| compound | symmetry | case | theory | longest distance from Mo to its first shell of neighbours [Å] | mean transverse strain [%] |
|---|---|---|---|---|---|
| MoTaAs2I2 | Cm, #8 | under uniaxial strain of +1% in the [010] direction | PBE+D3(BJ) | 2.778 | -0.180 |